Simulation summary

Q: What does r2SCAN+rVV10 give for the reaction N-SiH(NMe2)2* + NH3 → N-SiH(NH2)(NMe2)* + HNMe2 (co-reactant's ligand exchange; following N-H* + SiH(NMe2)3 → N-SiH(NMe2)2* + HNMe2; the grafted Si is bonded to one NH of the surface) on β-Si3N4(0001) substrate with reactive-site densities of 6.0 NH2/nm² and 6.0 NH/nm² (1.50 nm² slab cell) (remark: this method missed its lab check on barriers)?
A: The ΔE‡ (from the adsorbed state) is 1.63 eV, the E_TS − E(separated reactants) is 1.23 eV and the reverse barrier from the adsorbed products is 1.45 eV.

Q: What does ωB97M-V//r2SCAN+rVV10 give for the reaction Si2H6(g) + Cl* → SiH3* + SiH3Cl(g) (exchange with a surface group; the two bonds swap partners) at a surface Si atom on Cl-covered Si(001)-2×1 (2.36 nm² cell) (remark: not checked against measurements)?
A: The ΔE‡ (from the adsorbed state) is 2.37 eV, the E_TS − E(separated reactants) is 2.12 eV and the reverse barrier from the adsorbed products is 2.54 eV.

Q: What does HSE06-D3(BJ)//r2SCAN+rVV10 with a CCSD(T) cluster correction give for the etch step (*O)3Si(OCH3) + HCl(g) → (*O)2SiCl(OCH3) + *OH (HCl breaking the Si-O back bond) on hydroxylated α-cristobalite SiO2(101) (4.9 OH/nm², single silanols) (periodic slab with a lateral area of 1.63 nm²) (remark: r2SCAN+rVV10 missed its lab check on barriers)?
A: The barrier height ΔE‡ above the adsorbed pre-reaction complex is 1.71 eV, the energy of the transition state with respect to the infinitely separated reactants is 1.36 eV and the energy barrier for the reverse reaction is 0.41 eV.

Task: estimate the r2SCAN+rVV10 result for the reaction NH3 → NH2* + H* (dissociative adsorption) on clean Ir(111) (1.02 nm² slab cell) (remark: this method missed its lab check on barriers).
Answer: ΔE‡ (from the adsorbed state) 1.44 eV, E_TS − E(separated reactants) 0.04 eV and activation energy for the back reaction 1.04 eV

Q: What does r2SCAN+rVV10 give for the etch step HCl(g) → Cl (held as an anion, near the surface but with no covalent bond to it) + H (on 1 OH) (HCl splitting its H-Cl bond, starting over Al and O) on a-Al2O3 surface, OH coverage 7.2 nm⁻² (lateral cell area of 1.11 nm²) (remark: not checked against measurements; no saddle was found; one patch of a glass that a learned potential made; the barrier from the intact adsorbed state is unknown; the surface is metastable, as it has a lower form)?
A: The activation barrier from the start of the path is 0.00 eV.

Task: estimate the RPBE//r2SCAN+rVV10 result for the reaction EtSH → SH* + C2H5* (EtSH = ethanethiol) on pristine (100) surface of TiN (lateral cell area: 1.16 nm²) (remark: r2SCAN+rVV10 missed its lab check on barriers; a lower path may exist).
Answer: barrier height measured from the adsorbed state 1.04 eV and energy of the transition state with respect to the separated reactants 1.08 eV

Q: What does rev-vdW-DF2//r2SCAN+rVV10 give for the reaction H* + H* → H2(g) (recombinative desorption) at neighbouring atoms of two dimers in one row (Ge-H and Ge-H) on H-covered Si(001)-2×1, with its top three layers of Ge (2.36 nm² slab cell) (remark: r2SCAN+rVV10 missed its lab check on barriers; its electronic state is in doubt; no saddle was found)?
A: The E_act is 1.37 eV.

Task: estimate the rev-vdW-DF2//r2SCAN+rVV10 result for the reaction CHO2* → CHO* + O* at a full inhibitor layer of HCOOH (bound by HCOOH → CHO2* + ½ H2; 7.2 per nm²) on clean Mo(110) (lateral cell area: 1.54 nm²) (remark: r2SCAN+rVV10 missed its lab check on layers' densities and losses).
Answer: ΔE‡ 1.65 eV

Q: What does HSE06-D3(BJ)//r2SCAN+rVV10 with a ωB97M-V cluster correction give for the reaction B(CH3)3(g) → B(CH3)2* + CH3* (dissociative adsorption) at the two atoms of one dimer (bare Ge and bare Ge) on otherwise hydrogen-terminated Ge(001) 2x1 surface (2.56 nm² slab cell) (remark: r2SCAN+rVV10 missed its lab check on barriers)?
A: The ΔE‡ (from the adsorbed state) is 0.51 eV, the E_TS − E(separated reactants) is 0.01 eV, the activation energy for the back reaction is 1.48 eV and the maximum uphill energy along the reaction pathway, from any state to any later one is 0.51 eV.

Q: What does HSE06-D3(BJ)//r2SCAN+rVV10 give for the reaction C6H6N* + H2 → aniline + H* at a full inhibitor layer of aniline (bound by aniline + OH* → C6H6N* + H2O; 2.3 per nm²) on hydroxylated monoclinic ZrO2(-111), with 4.5 bridging OH per nm² (1.33 nm² cell) (remark: r2SCAN+rVV10 missed its lab check on layers' densities and losses)?
A: The barrier height measured from the adsorbed state is 0.84 eV, the energy of the transition state with respect to the separated reactants is 0.74 eV, the energy change of reaction from isolated reactants to adsorbed products is 0.44 eV, the overall reaction energy, separated reactants to separated products is 1.84 eV and the by-product desorption energy is 1.40 eV.

Q: What does r2SCAN+rVV10 give for the reaction EtOH → OEt* + H* (by O-H scission; EtOH = ethanol) on clean Pt(111) (lateral cell area: 1.07 nm²) (remark: this method missed its lab check on barriers; its electronic state is in doubt)?
A: The barrier height measured from the adsorbed state is 0.84 eV and the energy of the transition state with respect to the separated reactants is 0.01 eV.

Task: estimate the r2SCAN+rVV10 result for the reaction SiH2(g) + CH3* → CH2(SiH3)* (insertion in a surface bond) at a surface C atom on otherwise H-passivated 4H-SiC(000-1) (neighbouring C site occupied by H, cell area 0.98 nm²) (remark: not checked against measurements).
Answer: ΔE‡ (from the adsorbed state) 0.75 eV and activation energy for the back reaction 2.66 eV

Task: estimate the HSE06-D3(BJ)//r2SCAN+rVV10 result for the reaction O-H* + AlMe2(OiPr) → O-AlMe2* + iPrOH (AlMe2(OiPr) = isopropoxodimethylaluminium) on native copper oxide modeled as Cu2O(100) with 5.6 bridging OH nm⁻² (lateral cell area: 1.43 nm²) (remark: r2SCAN+rVV10 missed its lab check on barriers; includes a rearrangement of the surface).
Answer: barrier height measured from the adsorbed state 0.49 eV

Q: What does rev-vdW-DF2 on r2SCAN+rVV10 geometries give for the reaction Ge-O + H2O → Ge-OH + H-O of one molecule with one Ge-O bond in GeO2 with an amorphous structure (average of 3 typical bonds) (remark: barely checked against measurements; a learned potential made the glass; probably about 0.2 eV too low, to judge by coupled cluster on molecules; at some sites the attacked bond doesn't fully break; at some sites it includes the molecule's move from another atom, where it may react more easily)?
A: The activation energy E_a from the lowest-energy pre-reaction state at the bond is 1.33 eV.